Simulation summary

Th31Zr (Pm-3m); r²SCAN; volumetric mass density: 11.84 g cm⁻³; formation energy ΔE_cp relative to the most competing phases: 14 meV atom⁻¹; cohesive energy: 5.90 eV atom⁻¹; density of states at the Fermi energy: 1.19 per eV per atom
CaGeF6 (R-3, no. 148); r2SCAN+rVV10; volumetric mass density: 3.54 g cm⁻³; formation energy ΔE_cp relative to the most competing phases: -36 meV atom⁻¹; cohesive energy: 4.79 eV atom⁻¹